Computed values

Task: estimate the DFT (LDA) result for Hf2TiWNi2Si6 (#8) (remark: doubtful: it includes the strain energy of another functional's geometry).
Answer: energy of mixing ΔE_mix (reference states: HfTiNiSi3 and HfWNiSi3, both in space group Amm2) -9.616 meV per atom